Computed values

| formula | system | theory | remark | principal ¹⁹F hyperfine value (smallest in size) [MHz] | principal ¹⁹F hyperfine value (middle in size) [MHz] | principal ¹⁹F hyperfine value (largest in size) [MHz] | core-polarization part of the isotropic ¹⁹F hyperfine coupling [MHz] |
|---|---|---|---|---|---|---|---|
| wurtzite GaN | complex formed by a boron-for-gallium substitution and interstitial fluorine, charge 0, spin 1/2, about Cs symmetry, nucleus: F with 1 B at 1.38 Å, part of the defect, 2.0 Å from the atom with the most spin | HSE06 | in a test radical the isotropic part was over 25% off the all-electron value | 886 | 887 | 1196 | -52.6 |
| ferroelectric orthorhombic HfO2 | complex formed by a fluorine-for-oxygen substitution and a lanthanum-for-hafnium substitution, charge +1, spin 1/2, on the O site with 3 Hf at a mean 2.10 Å, about C1 symmetry, nucleus: F with 2 Hf at 2.11 to 2.18 Å and 1 La at 2.46 Å, part of the defect, 3.41 Å from the atom with the most spin | HSE06 | a lower, rearranged state exists; the electron may be partly the host's own; in a test radical the isotropic part was over 25% off the all-electron value | -0.55 | -1.38 | 3.03 | -0.12 |